Q: What does PBEsol on HSE06 geometries give for a Si dangling bond (backed by three Si, a centre of the Pb family) (charge +1; 1.5 Å into the Si from the interface; nearest its centre are Si at 0.0 Å, Si at 2.3 Å and Si at 2.4 Å) in a stack of model 2 of the SiO2/Si(110) interface (remark: atoms' shifts narrowly missed their lab check; one small model of the interface)?
A: The defect-induced O 1s core-level binding-energy shift without final-state effects, for an individual atom 3.5 Å from the defect centre is 0.44 eV, the defect-induced initial-state Si 2p binding-energy shift for one atom 3.6 Å from the defect center (lower-valued of 2 site types at that distance) is 0.34 eV, the initial-state Si 2p core-level shift (CLS) in binding energy due to the defect for a single atom at 3.6 Å from its centre (higher in value of 2 inequivalent sites there) is 0.48 eV, the defect-induced Si 2p core-level binding-energy shift without final-state effects, for an individual atom 3.8 Å from the defect centre is 0.36 eV, the defect-induced O 1s core-level binding-energy shift without final-state effects, for an individual atom 3.8 Å from the defect centre is 0.25 eV and the defect-induced initial-state Si 2p binding-energy shift for one atom 3.9 Å from the defect center (lower-valued of 2 site types at that distance) is 0.28 eV.

Task: estimate the PBEsol on HSE06 geometries result for a regular Hf atom (as a self-trapping site) (charge -2; 2.0 Å into the amorphous HfO2 from the interface; nearest its centre are Hf at 0.0 Å, O at 2.0 Å and O at 2.1 Å) in a stack of amorphous HfO2 on amorphous SiO2 (remark: atoms' shifts narrowly missed their lab check; one small model of the interface; includes a wider rearrangement of the stack).
Answer: defect-induced O 1s core-level binding-energy shift without final-state effects, for an individual atom 3.4 Å from the defect centre -0.32 eV, defect-induced Hf 4f core-level binding-energy shift without final-state effects, for an individual atom 3.5 Å from the defect centre -0.62 eV, defect-induced O 1s core-level binding-energy shift without final-state effects, for an individual atom 3.5 Å from the defect centre -0.25 eV, defect-induced O 1s core-level binding-energy shift without final-state effects, for an individual atom 3.6 Å from the defect centre -0.36 eV and defect-induced O 1s core-level binding-energy shift without final-state effects, for an individual atom 3.8 Å from the defect centre -0.60 eV

Task: estimate the PBEsol on r2SCAN geometries result for interstitial H (2.2 Å into the monoclinic HfO2(010) from the electrode's outer plane; nearest its centre are H at 0.0 Å, O at 1.0 Å and O at 2.0 Å) in a stack of m-HfO2(010) with TiN(001) top and bottom electrodes and 3.7 additional O atoms per nm² (remark: atoms' shifts narrowly missed their lab check; one small model of the interface).
Answer: defect-induced O 1s core-level binding-energy shift without final-state effects, for an individual atom 1.0 Å from the defect centre 0.84 eV, defect-induced O 1s core-level binding-energy shift without final-state effects, for an individual atom 2.0 Å from the defect centre 0.22 eV, defect-induced O 1s core-level binding-energy shift without final-state effects, for an individual atom 2.5 Å from the defect centre -0.07 eV, defect-induced Ti 2p core-level binding-energy shift without final-state effects, for an individual atom 2.5 Å from the defect centre -0.15 eV, defect-induced O 1s core-level binding-energy shift without final-state effects, for an individual atom 2.6 Å from the defect centre 0.00 eV and defect-induced Hf 4f core-level binding-energy shift without final-state effects, for an individual atom 2.6 Å from the defect centre 0.36 eV

Task: estimate the PBEsol on HSE06 geometries result for interstitial H (charge +1; 1.3 Å into the amorphous SiO2 from the Si/SiO2 interface at the channel's upper face; nearest its centre are H at 0.0 Å, Si at 1.5 Å and O at 2.5 Å) in a stack of HfO2/SiO2 on a (001)-oriented silicon substrate (remark: atoms' shifts narrowly missed their lab check; one small model of the interface).
Answer: initial-state O 1s core-level shift (CLS) in binding energy due to the defect for a single atom at 3.4 Å from its centre (higher in value of 2 inequivalent sites there) 0.19 eV, defect-induced initial-state Si 2p binding-energy shift for one atom 3.5 Å from the defect center (3rd highest value among 3 site types at that distance) 0.01 eV, defect-induced Si 2p core-level binding energy shift (initial-state approximation, single atom at 3.5 Å from the defect centre, 2nd highest in value of 3 groups there) 0.10 eV and defect-induced Si 2p XPS binding energy shift in the initial-state approximation for the one atom of the highest-valued of 3 types located 3.5 Å from the center of the defect 0.21 eV